[DFT (PBEsol)] WRu6Al5 (Cmmm, No. 65) (remark: without LO-TO splitting): top optical phonon = 352 cm⁻¹
[DFT (PBEsol)] Au2SbTe (R-3m) (remark: without LO-TO splitting): top optical phonon = 132 cm⁻¹
[PET-OMat-S (machine-learned potential)] CdBiSb (P3m1, No. 156) (remark: without LO-TO splitting): top optical phonon = 105 cm⁻¹
[DFT (PBEsol)] VMnCoSi (F-43m, No. 216) (remark: without LO-TO splitting): top optical phonon = 352 cm⁻¹
[DFT (PBEsol)] HfAsP (P4/nmm, No. 129) (remark: without LO-TO splitting): top optical phonon = 335 cm⁻¹
[DFT (PBEsol)] CoPt2Ni3 (P-3m1, No. 164) (remark: without LO-TO splitting): top optical phonon = 287 cm⁻¹
[MACE-MPA-0 (machine-learned potential)] TaIr2 (Cmmm) (remark: without LO-TO splitting): top optical phonon = 180 cm⁻¹
[PET-OMat-S (machine-learned potential)] Sc4AgZn (P4/mmm, No. 123) (remark: without LO-TO splitting): top optical phonon = 191 cm⁻¹
[PET-OMAD-S (machine-learned potential)] V4AuCuC2 (P-6m2, No. 187) (remark: without LO-TO splitting): top optical phonon = 712 cm⁻¹
[SevenNet-0 (machine-learned potential)] SrLaPd2As2 (P-3m1, No. 164) (remark: without LO-TO splitting): top optical phonon = 162 cm⁻¹
[DFT (PBEsol)] CaLaCuGa (F-43m, No. 216) (remark: without LO-TO splitting): top optical phonon = 179 cm⁻¹
[DFT (PBEsol)] V3Cu (Cmmm, No. 65) (remark: without LO-TO splitting): top optical phonon = 284 cm⁻¹
[DFT (PBEsol)] ordered BeHg0.5Zn0.5Te2 (P3m1, No. 156) (remark: without LO-TO splitting): top optical phonon = 480 cm⁻¹
[MACE-MPA-0 (machine-learned potential)] BaLaAu4 (P6/mmm, No. 191) (remark: without LO-TO splitting): top optical phonon = 109 cm⁻¹
[PET-MAD-S 1.6 (machine-learned potential)] Ca4Zn2Al (R-3m, No. 166) (remark: without LO-TO splitting): top optical phonon = 223 cm⁻¹
[CHGNet 0.3.0 (machine-learned potential)] LaIrCoO6 (P312, No. 149) (remark: without LO-TO splitting): top optical phonon = 541 cm⁻¹